r2SCAN-D4//ωB97X-D3(BJ) predicts that the gas-phase dissociative ionization e⁻ + Si(iPr)Cl2 → SiCl2 + iPr⁺ + 2 e⁻ (remark: not checked against measurements) has a 0 K thermochemical threshold energy of 9.22 eV.